Crystal & Symmetry & Case & Method & Formation energy [eV per atom] & experiment \\
\hline
Mn-Ru-Sn compound Mn₆RuSn & Fm3̄m & - & r²SCAN & 0.0 & - \\
vanadium molybdenum oxide V₂MoO₅ & P2/c & - & r²SCAN+U & -2.3 & - \\
Cr₃Ge₂Tb₁₃Te₁₂ & P4mm & - & r²SCAN & -1.3 & - \\
vanadium selenide V₃Se₅ & P1̄ & - & r²SCAN+rVV10 & -1.0 & - \\
ScGe3N5 & P63/mmc & - & r²SCAN & -0.3 & - \\
VRhGa2 & P4/mmm & - & r²SCAN & -0.4 & - \\
AuPS4 & P-1 & - & rev-vdW-DF2 & -0.1 & - \\
In2Mo3N6 & P63/mcm & no spin & r²SCAN & -0.3 & - \\
monoclinic wolframite-type CuWO4 & P2/c & - & r²SCAN+U+rVV10 & -1.7 & CuWO4 (P-1): formation enthalpy = -1105 kJ/mol (298 K) \\
Nb5Si3 & I4/mcm & - & r²SCAN & -0.7 & formation enthalpy = -0.5858 eV/atom \\
La2Cr2B3 & Pmma & - & r²SCAN & 0.1 & - \\
strontium molybdenum oxide SrMo₂O₆ & C2/m & - & r²SCAN & -2.5 & - \\
yttrium zirconium niobium oxide YZr₂NbO₈ & I4̄2m & - & r²SCAN & -3.6 & - \\
Cs-Pb-Bi compound CsPbBi & Pnma & - & r²SCAN & -0.4 & - \\
F₂NbTe & P4/mmm & - & r²SCAN+rVV10 & -2.1 & - \\
Ba₂Fe₇GaMn₂O₁₆ & Pc & - & r²SCAN+U & -2.0 & - \\
manganese aluminum oxide MnAlO₃ & Pnma & - & r²SCAN & -2.6 & - \\
Bi₂CoPb₂Pd₅Se₄ & Cm & - & r²SCAN & -0.4 & - \\
sodium iron iridium arsenide Na₃Fe₂IrAs₃ & Pmmn & - & r²SCAN & -0.4 & - \\
LiAg2VO4 & P42/mcm & - & r²SCAN & -1.6 & - \\
platinum germanide PtGe₃ & Im3̄ & - & r²SCAN & -0.1 & - \\
Cl₂CrH₁₂IN₄ & C2/m & - & r²SCAN+rVV10 & -0.7 & - \\
MnO₇SeW & P2₁/c & - & HSE06+D3 & -1.5 & - \\
Sr2Zn2SiN4 & P21/c & - & r²SCAN & -0.8 & - \\